Task: estimate the rev-vdW-DF2 result for Al(2,4-pentanedionato)(CH3) adsorbed on the (111) face of Ni (acac: acetylacetonate).
Answer: longest C-O bond length within the adsorbate 1.38 Å

Task: estimate the rev-vdW-DF2 result for Co(CH2CHCH2)(CO)2 on Co/Si-terminated CoSi(100) with 3.8 preadsorbed CO per nm² (cell cross-section 1.56 nm^2) (remark: an adsorbed state may be short-lived).
Answer: longest C-O bond length within the adsorbate 1.18 Å

Q: What does rev-vdW-DF2 give for Ru(acac)2(CO)2 adsorbed on Ru(0001) (acac: acetylacetonate)?
A: The longest C-O bond length within the adsorbate is 1.36 Å, the C-H bond length within the adsorbate is 1.19 Å and the longest Ru-C bond length within the adsorbate is 2.14 Å.

Task: estimate the rev-vdW-DF2 result for Rh(C2H4)(acac) adsorbed on Rh(111) (acac: acetylacetonate).
Answer: longest C-O bond length within the adsorbate 1.33 Å

Task: estimate the rev-vdW-DF2 result for CoCp(CO)2 adsorbed on Co/Si-terminated CoSi2(110).
Answer: longest C-O bond length within the adsorbate 1.17 Å

Task: estimate the rev-vdW-DF2 result for the Sc(CH3C(O)CHC(CH2)O) adspecies on (111)-oriented Al3Sc ending in a mixed Al/Sc layer.
Answer: longest C-O bond length within the adsorbate 1.36 Å

Q: What does rev-vdW-DF2 give for SiCl2OC(CH3)(CHC(CH3)(O))(ads) on IrSi(011) with Si surface termination (axis convention b < a < c) (remark: some starts fell apart, so it may be short-lived)?
A: The longest C-O bond length within the adsorbate is 1.45 Å, the O-Si bond length within the adsorbate is 1.64 Å and the longest Si-Cl bond length within the adsorbate is 2.32 Å.

Q: What does rev-vdW-DF2 give for Mo(NH2)(CO)4 adsorbed on Mo/N-terminated β-Mo2N(001)?
A: The longest C-O bond length within the adsorbate is 1.34 Å and the Mo-N bond length within the adsorbate is 2.24 Å.

Task: estimate the rev-vdW-DF2 result for Ni(CO)4 on the Ni/Si-terminated NiSi(010) surface (b < a < c setting).
Answer: longest C-O bond length within the adsorbate 1.43 Å